DFT results

compound & space group & system & theory & remark & result \\
\hline
ScIn2Hf4N7 & C2/m & Ge substituting for In, 1 in 4 & vdW-DF2 & - & density of states within about 0.4 eV of the Fermi level 0.185 states/eV per atom \\
MgCu₂Zn₁₀ & P1̄, No. 2 & Au_Cu (site 2 of 2), substitution level 1/4 & MACE-MPA-0 (machine-learned potential) & doubtful & substitution energy -0.1 eV \\
SrRu₂O₆ & P3̄1m, No. 162 & In_Ru, 16.7% In doping & r2SCAN+D3(BJ) & doubtful: the moment doesn't fit the electron count, so bands are partly filled on this k-mesh & net spin moment of the cell 1.119 μB; largest spin moment on one atom 1.463 μB \\
MgNbCo₂ & - & (110)-oriented film, roughly 11 angstroms thick & HSEsol & - & density of states within about 0.2 eV of the Fermi level 0.438 states/eV per atom; spin polarisation near the Fermi level 4.00 %; largest spin moment on one atom 1.641 μB \\